Computed values

A neutral In-on-Zn antisite (site 2 of 2) in MgRh4Zn2In (P4/mmm) (32-atom cell, from the pure elements) was studied in r2SCAN+D3(BJ)-ATM, where its defect formation energy equals -0.4 eV.

An aluminum-on-tin substitution in AgBiSnS₄ (Imma) (1 in 4) was studied in HSE06 (remark: doubtful: the run may have ended in a false, metastable or unconverged electronic or spin state), where its theoretical gap between filled and empty levels equals 0.000 eV.